Simulation summary

crystal; space group; theory; remark; result
TiNi6Ge; P4/mmm; r²SCAN; -; "elastic stiffness constant C11 307 GPa; elastic stiffness constant C12 166 GPa; elastic stiffness constant C13 172 GPa; elastic stiffness constant C33 296 GPa; elastic stiffness constant C44 134 GPa; elastic stiffness constant C66 127 GPa"
GaSe2; Pm; r2SCAN+rVV10; -; "elastic stiffness constant C11 36.9 GPa; elastic stiffness constant C12 4.3 GPa; elastic stiffness constant C13 5.5 GPa; elastic stiffness constant C22 116 GPa; elastic stiffness constant C23 6.1 GPa; elastic stiffness constant C33 62.8 GPa"
BaSr3Ir2; C2/m; r2SCAN+rVV10; -; "elastic stiffness constant C44 12.5 GPa; elastic stiffness constant C55 8.1 GPa; elastic stiffness constant C66 4.9 GPa; elastic stiffness constant C15 4.2 GPa; elastic stiffness constant C25 -4.1 GPa; elastic stiffness constant C35 4.1 GPa"
Au5Si2Bi2; P-1; r²SCAN; -; "elastic stiffness constant C11 70.0 GPa; elastic stiffness constant C12 56.7 GPa; elastic stiffness constant C13 57.9 GPa; elastic stiffness constant C22 98.1 GPa; elastic stiffness constant C23 78.4 GPa; elastic stiffness constant C33 153 GPa"
Ti4TaRh3; P4/mmm; r²SCAN; elastically unstable; "elastic stiffness constant C11 199 GPa; elastic stiffness constant C12 232 GPa; elastic stiffness constant C13 147 GPa; elastic stiffness constant C33 255 GPa; elastic stiffness constant C44 69.0 GPa; elastic stiffness constant C66 70.3 GPa"
C2H10N2Nd2O16S4; P-1; r2SCAN+rVV10; -; "elastic stiffness constant C45 3.0 GPa; elastic stiffness constant C46 -5.9 GPa; elastic stiffness constant C56 -0.6 GPa"
C15H12Br2O; Cc; r2SCAN+rVV10; -; elastic stiffness constant C46 1.6 GPa
Cs2KMn(CN)6; P21/c; r²SCAN; -; "elastic stiffness constant C11 19.1 GPa; elastic stiffness constant C12 15.6 GPa; elastic stiffness constant C13 10.9 GPa; elastic stiffness constant C22 28.0 GPa; elastic stiffness constant C23 10.1 GPa; elastic stiffness constant C33 25.4 GPa"
Na3MnF6; P21/c; r2SCAN+U; -; elastic stiffness constant C46 6.0 GPa
Fe2B2O5; P-1; r2SCAN+U; -; "elastic stiffness constant C11 141 GPa; elastic stiffness constant C12 95.3 GPa; elastic stiffness constant C13 105 GPa; elastic stiffness constant C22 271 GPa; elastic stiffness constant C23 122 GPa; elastic stiffness constant C33 221 GPa"
Cs3Ru2Cl9; P63/mmc; r2SCAN+rVV10; -; "elastic stiffness constant C11 31.4 GPa; elastic stiffness constant C12 11.7 GPa; elastic stiffness constant C13 8.3 GPa; elastic stiffness constant C33 33.8 GPa; elastic stiffness constant C44 9.1 GPa"
FeSb2F8; P-1; r2SCAN+U+rVV10; -; "elastic stiffness constant C11 48.4 GPa; elastic stiffness constant C12 25.5 GPa; elastic stiffness constant C13 20.8 GPa; elastic stiffness constant C22 59.2 GPa; elastic stiffness constant C23 43.2 GPa; elastic stiffness constant C33 96.1 GPa"
Sc5Ni; C2/m; r²SCAN; -; elastic stiffness constant C46 -5.1 GPa
TiFeGe; Pnma; r²SCAN; -; "elastic stiffness constant C11 229 GPa; elastic stiffness constant C12 133 GPa; elastic stiffness constant C13 72.4 GPa; elastic stiffness constant C22 179 GPa; elastic stiffness constant C23 96.8 GPa; elastic stiffness constant C33 273 GPa"
Sr3Ir4Zn2; C2/m; r²SCAN; -; "elastic stiffness constant C44 43.6 GPa; elastic stiffness constant C55 28.6 GPa; elastic stiffness constant C66 22.6 GPa; elastic stiffness constant C15 -13.2 GPa; elastic stiffness constant C25 20.0 GPa; elastic stiffness constant C35 28.9 GPa"
MgZn3; R-3m; r²SCAN; -; "elastic stiffness constant C11 132 GPa; elastic stiffness constant C12 55.3 GPa; elastic stiffness constant C13 41.7 GPa; elastic stiffness constant C33 160 GPa; elastic stiffness constant C44 29.9 GPa; elastic stiffness constant C14 8.7 GPa"